First-principles data

Q: What does r²SCAN give for BaMg₂As₂O₈ in R3̄, no. 148 (at 4.5 GPa)?
A: The cell volume per atom is 12.1 Å³/atom.

Task: estimate the rVV10 result for Hf₂PtS₅Se in P3m1, no. 156 (-1% uniaxial strain along [1-100]).
Answer: cell volume per atom 21.9 Å³/atom

Q: What does PBEsol give for ordered Mg₀.₂₅Zn₀.₇₅O in Cmmm, no. 65 (-2.4% uniaxial strain along [100])?
A: The cell volume per atom is 9.6 Å³/atom.

Q: What does LDA give for NaBaNb₂O₆ in P4/mmm, no. 123?
A: The cell volume per atom is 13.0 Å³/atom.

Q: What does PBEsol give for Mo₂Co₅Pt in Amm2, no. 38?
A: The bulk modulus B0 is 289 GPa.

Task: estimate the PBEsol result for BaSrPb in F4̄3m, no. 216.
Answer: E_f -0.51 eV per atom

Task: estimate the TPSSh result for potassium hexafluorophosphate in Fm3̄m, no. 225.
Answer: calculated energy gap 8.87 eV

Q: What does BLYP give for Hf3BC3 in P4/mmm?
A: The cell volume per atom is 12.4 Å³/atom.